Simulation summary

- CuCl (110) surface, reaction Cu(PEt3)2* + Cl* → Cu vacancy + CuCl(PEt3)2(g) at a top Cu atom (originally bonded to 3 Cl), 1.60 nm² cell: HSE06-D3(BJ)//r2SCAN+rVV10 (remark: not checked against measurements; the whole slab distorted, so it may not be the real surface) desorption energy of the etch product 2.74 eV
- SnF4 (001) surface, reaction Sn* + 4 F* + 4 HBr(g) → Sn vacancy + SnBr4(g) + 4 HF(g) at a top Sn atom (originally bonded to 6 F), 1.65 nm² cell: ωB97M-V//r2SCAN+rVV10 (remark: r2SCAN+rVV10 missed its lab check on which materials etch) overall reaction energy per atom removed 2.05 eV
- zincblende zinc sulphide (F-43m, #216), hafnium at the zinc position (Hf_Zn): DD-RSH-CAM zero phonon line (hole capture at charge +1) 2.56 eV, relaxation energy (hole capture at charge +1) 0.39 eV, mean phonon energy (hole capture at charge +1) 39 meV, lower bound on the Huang Rhys factor (hole capture at charge +1) 10.0, classical barrier to nonradiative capture (hole capture at charge +1) 3.04 eV, emission peak if radiative (hole capture at charge +1) 2.17 eV
- initially bare Si(111), with adatoms and rest atoms (2×2), after adsorbing 7.8 HCl per nm², 1.53 nm² cell: RPBE//r2SCAN+rVV10 (remark: a rebuilt layer, which a real surface needn't reach; r2SCAN+rVV10 missed its lab check on level shifts) shift of the vacuum level from the unmodified surface (against the potential deep in the slab) 0.66 eV
- germanium substituting for gallium near the interface of amorphous Al2O3 on amorphous InGaZnO4, 0.2 Å into the amorphous InGaZnO4 from interface 2, at a site bonded to 5 O: HSE06 (remark: one site in one model; shallow levels aren't counted) stable charge across the gap of amorphous InGaZnO4 1 e
- *(CH3)3CNH2 → *(CH3)3CNH + *H on Mo(110) predosed with bromine to 5.3 atoms nm⁻², 1.12 nm² cell: harmonic transition-state theory on RPBE//rev-vdW-DF2 (remark: the layer rearranges into a higher form than its reference, and a lower one may exist; may be too fast, as any rise to the separated fragments isn't counted; the reactant is unbound in this method, so this means little) log10 of the forward rate constant in s⁻¹ (200 °C) 1.8, log10 of the forward rate constant in s⁻¹ (300 °C) 3.8, log10 of the forward rate constant in s⁻¹ (400 °C) 5.3
- ring opening of adsorbed cyclo[CCCH2CH2CH(O)CCHCH] to CHCHCCH(O)CH2CH2CC* on Ir(100): r2SCAN+rVV10//rev-vdW-DF2 (remark: the same calculation in rev-vdW-DF2 missed its lab check) activation barrier from the adsorbed reactant 0.82 eV
- gas-phase reaction Hf(OH)2Cl2 + H2O → Hf(OH)3Cl + HCl: transition-state theory with Eckart tunneling on CCSD(T)//ωB97X-D3(BJ) (remark: the same calculation in ωB97M-V missed its lab check on rates; its basis overbinds saddles with such heavy atoms, so the barrier is probably too low) log10 of the rate constant in cm³ molecule⁻¹ s⁻¹ (100 °C, high-pressure limit) -16.5, log10 of the rate constant in cm³ molecule⁻¹ s⁻¹ (200 °C, high-pressure limit) -15.8, log10 of the rate constant in cm³ molecule⁻¹ s⁻¹ (300 °C, high-pressure limit) -15.3, log10 of the rate constant in cm³ molecule⁻¹ s⁻¹ (400 °C, high-pressure limit) -14.9
- the aqueous cleavage of the Si-O bond of SiF3-OPO(OH)2 (a cluster model of phosphosilicate glass) by H3PO4, 3 further explicit waters, etchant at 1 mol/L, associative path: r2SCAN-D4/SMD//B3LYP-D4 (remark: this method missed its lab check) Gibbs energy of the reactant complex relative to the separated reactants (25 °C) -17.2 kJ/mol, Gibbs energy of the first transition state relative to the separated reactants (Si-O forms, 25 °C) -9.9 kJ/mol, Gibbs energy of the intermediate relative to the separated reactants (adduct, 25 °C) -34.9 kJ/mol, Gibbs energy of the second transition state relative to the separated reactants (Si-O breaks and 2 H transfers, 25 °C) -8.0 kJ/mol, Gibbs energy of the product complex relative to the separated reactants (25 °C) -32.5 kJ/mol
- α-aluminum oxide, complex formed by gallium at the aluminum position and the copper interstitial (Ga_Al–Cu_i), charge +2, spin 1/2, about C1 symmetry, nucleus: Al with 6 O at 1.81 to 2.00 Å and 1 Cu at 2.24 Å, 2.24 Å from the atom with the most spin: HSE06 (remark: the isotropic part lacks core polarization) principal ²⁷Al hyperfine value (smallest in size) -4.27 MHz, principal ²⁷Al hyperfine value (middle in size) -6.73 MHz, principal ²⁷Al hyperfine value (largest in size) -7.32 MHz
- surface reaction SiH3N(CH3)2* → SiH2N(CH3)2* + H* over CoSi(100) (Co/Si termination) at a Me-amd coverage of 3.2 per nm², 1.56 nm² cell, Me-amd: N,N'-dimethylacetamidinate: r2SCAN+rVV10//rev-vdW-DF2 (remark: the same calculation in rev-vdW-DF2 missed its lab check on clean surfaces' barriers; it may split as it lands; the layer has a lower arrangement that the search missed; the slab's lower magnetic state isn't used) activation barrier from the adsorbed reactant 0.27 eV
- gas-phase ligand exchange Sc(Me-amd)Cp2 + BH3 → ScHCp2 + BH2N(C(CH3)(NCH3))(CH3), Me-amd: N,N'-dimethylacetamidinate: ωB97M-V//ωB97X-D3(BJ) Eckart tunneling factor at the highest transition state (100 °C) 1, Eckart tunneling factor at the highest transition state (200 °C) 1, Eckart tunneling factor at the highest transition state (300 °C) 1, Eckart tunneling factor at the highest transition state (400 °C) 1
- rhombohedral bismuth(III) selenide, gold interstitial (Au_i): HSE06 (remark: a lower state may be missing; a further charge may be stable; a charge may not be stable; this method missed its lab check) highest stable charge 3 e
- reactant complex of the gas-phase ligand exchange MoO2(acac)2 + BCl3 → MoO2(acac)Cl + BCl2OC(CH3)(CHC(CH3)(O)), singlet; acac: acetylacetonate: ωB97X-D3(BJ) (ωB97X-V for some structures) entropy at 298 K and 1 bar relative to the separated reactants -187.7 J/(mol K)
- gallium(III) nitride (GaN), complex formed by iron at the gallium position and lithium at the gallium position (Fe_Ga–Li_Ga), charge +1, spin 3, about Cs symmetry, nucleus: Li with 4 N at 1.97 to 2.20 Å, part of the defect, 3.09 Å from the atom with the most spin: HSE06 (remark: may be spin-contaminated) principal ⁷Li hyperfine value (smallest in size) 0.25 MHz, principal ⁷Li hyperfine value (middle in size) 1.28 MHz, principal ⁷Li hyperfine value (largest in size) 1.69 MHz
- amorphous indium-zinc oxide (5:1 In:Zn), O atom (bonded to 2 In and 2 Zn; 3.13 Å from the defect) at interstitial H (charge -1; as H on metal; nearest metals Zn at 1.7 Å, In at 1.9 Å, In at 2.3 Å, In at 3.1 Å and In at 3.4 Å): HSE06 on r2SCAN geometries (remark: such values missed their lab check; a learned potential made the glass; usually not the lowest form at this charge) quadrupole coupling C_Q of ¹⁷O -3.40 MHz
- clean W(110), I atom (bonded to 3 W of the surface; one of 4 alike) of reacted SiI4 (split into Si (on W) and 4 × I (on W)), coverage 0.88 per nm²: PBEsol ΔSCF on r2SCAN+rVV10 geometries (remark: not checked against measurements; other products may be lower) core-level I 3d5/2 binding-energy shift (relative to I bonded to Si in gaseous SiI4, after adding the adsorbate-free surface's work function) -1.43 eV
- bixbyite In2O3 (Ia-3), Tc on In's site, charge +2, spin 1, on the In site with 6 O at a mean 2.19 Å, about C2 symmetry, nucleus: O with 1 Tc at 1.90 Å and 3 In at 2.33 to 2.37 Å, 1.9 Å from the atom with the most spin, mean of 2 alike: r2SCAN on HSE06 geometries (remark: in a test radical the isotropic part was over 25% off the all-electron value) isotropic ¹⁷O hyperfine coupling a -4.65 MHz, axial ¹⁷O hyperfine coupling b (A∥ = a + 2b) -5.79 MHz
- amorphous gallium-zinc oxide (1:5 Ga:Zn), Zn atom (bonded to 4 O at 1.94 to 2.05 Å) (the lower in coupling of 2 such), defect-free, quenched sample 6: r2SCAN (remark: such values missed their lab check; a learned potential made the glass) quadrupole coupling C_Q of ⁶⁷Zn -19.4 MHz, field-gradient asymmetry η 0.79
- α-cristobalite SiO2(101) with 4.9 single silanols per nm², reaction Si-O-H* + GaMe3 → Si-O-GaMe2* + CH4 (next cycle's ligand exchange; following O-H* + SiCl4 → O-SiCl3* + HCl and then O-SiCl3* + H2O → O-SiCl2(OH)* + HCl and then O-SiCl2(OH)* + H2O → O-SiCl(OH)2* + HCl and then O-SiCl(OH)2* + H2O → O-Si(OH)3* + HCl; the grafted Si is bonded to one O of the surface), 1.63 nm² cell: HSE06-D3(BJ)//r2SCAN+rVV10 with a ωB97M-V cluster correction (remark: not checked against measurements) adsorption energy before reaction (negative if bound) -0.87 eV, reaction energy (from the separated reactants to the separated products) -1.47 eV, reaction energy (from the separated reactants to the adsorbed products, before desorption) -1.61 eV, desorption energy of the gaseous product 0.13 eV
- adsorbed Co monomer on S-modified Cu(100) (¼ ML S): transition-state theory on PBEsol with r2SCAN+rVV10's prefactor (remark: not checked against measurements; the added element's arrangement is assumed) rate per path of hopping in the easiest direction (25 °C) 3e-10 s⁻¹, rate per path of hopping in the easiest direction (100 °C) 9.1e-06 s⁻¹, rate per path of hopping in the easiest direction (250 °C) 1.2 s⁻¹, rate per path of hopping in the easiest direction (400 °C) 800 s⁻¹
- F⁻-induced Si–Si bond scission in the silicon model cluster Si(SiH3)F2–SiH3 in water, 1 further explicit water, etchant at 1 mol/L, associative path: ωB97M-V/SMD//B3LYP-D4 (remark: this method missed its lab check; no saddle was found, so a constrained structure stands in for it; in ωB97M-V/SMD it lies below a neighboring minimum, so is no barrier from that side; with so few waters the separated reactants lie too high, so the etchant seems too reactive) Gibbs energy of the first transition state relative to the separated reactants (Si-F forms, 25 °C) 25.6 kJ/mol, Gibbs energy of the second transition state relative to the separated reactants (Si-Si breaks, 25 °C) 0.6 kJ/mol
- CaF2 (111) surface, ligand transfer F* + HBr → Br* + HF, which hands Br to a top Ca atom (originally bonded to 7 F), 1.52 nm² cell: RPBE//r2SCAN+rVV10 (remark: r2SCAN+rVV10 missed its lab check on barriers; a barrierless path may exist; a higher saddle may lie on the way; a more strongly bound state lies off this path; the saddle covers only a later part of the step) overall barrier (largest rise from any state to a later one, desorption included) 0.16 eV
- ordered Hf0.5Zr0.5O2 (Pc, #7), carbon at the oxygen position (C_O), on the O site with 2 Hf + 2 Zr neighbours at a mean 2.19 Å, net spin 0 μB at charge +2 and 1 μB at charge +1, in a metastable form at charge +1: r2SCAN (remark: it has rearranged away from the named sites; one charge is never the lowest (negative U); from an extrapolated curve; such barriers missed their lab check, and real ones can be far lower) classical capture barrier from the configuration-coordinate curves (electron capture at charge +2) 0.00 eV, Marcus capture barrier (electron capture at charge +2) 0.00 eV